Computed values

r²SCAN+rVV10 predicts that the band of the rock of CH3 bonded to Al (5 modes per cell) at the reacting site after the step O-SiMe3* + Al2Me6 → O-Al2Me5* + SiMe4 (earlier: SiMe3(NMe2) binds at O-H and loses NMe2 as HNMe2) on OH-terminated α-cristobalite SiO2(101) with 4.9 single Si-OH groups per nm² (1.6 nm² cell) (remark: such values missed their lab check in r2SCAN+rVV10; the product may have lower forms; less sure, as it couples to atoms that were held) has an intensity-weighted band centre (harmonic) of 619 cm⁻¹ and a harmonic frequency with H replaced by D of 491 cm⁻¹.